Compound; System; Method; Remark; Zero-point vibrational energy (ZPVE) [eV]
gaseous SeCl(NEt2)⁻; doublet, in loosely held pieces, anion of: chloro(diethylamido)selenium; ωB97X-D3(BJ); -; 3.826
gaseous Sn(MeCp)2; name: bis(methylcyclopentadienyl)tin; ωB97X-D3(BJ); -; 6.065
gaseous Mg(EtCp)(OH)⁻; doublet, anion of: (ethylcyclopentadienyl)(hydroxo)magnesium; ωB97X-D3(BJ); the ion is at best metastable; 4.149
gaseous W(CO)5(NMe3)⁻; doublet, anion of: pentacarbonyl(trimethylamine)tungsten; ωB97X-D3(BJ); -; 4.427
gaseous Ni(vtms)(CO)3⁻; doublet, rearranged, anion of: tricarbonyl(vinyltrimethylsilane)nickel; ωB97X-D3(BJ); -; 4.807
gaseous LaCl2(NHtBu)⁻; doublet, anion of: (tert-butylamido)dichlorolanthanum; ωB97X-D3(BJ); -; 3.772
gaseous PdCp2⁺; doublet, cation of: bis(cyclopentadienyl)palladium; ωB97X-D3(BJ); a structure keeps a stray imaginary mode; 4.574
gaseous Pt(C2Me2)(CO)2; name: (2-butyne)dicarbonylplatinum; ωB97X-D3(BJ); -; 2.805